compound; case; method; remark; average effective coordination number of La; mean distance from La to its bonded neighbours [Å]; average Bader charge on the lanthanum atoms [e]; mean number of cations bound to F; mean distance from F to its bonded neighbours [Å]; average Bader charge on the fluorine atoms [e]
free-standing (-111) slab of monoclinic (P21/c) HfO2 with 6 cation layers; bare, doped with 1 La for Hf and 1 F for O per 44 Å² cell, dopants in the outermost cation layer; r²SCAN+rVV10; not checked against measurements; 5.9; 2.390; 2.18; 2; 2.170; -0.78